DFT results

tetragonal InPr12Pt7 (I4/mcm) by DFT (r2SCAN) => states at Fermi level with spin-orbit coupling 0.65 per eV per atom
rhombohedral Cu9Hf2Zr (R-3m) by DFT (r2SCAN) => states at Fermi level with spin-orbit coupling 0.70 per eV per atom, cohesive energy with spin-orbit coupling 4.49 eV/atom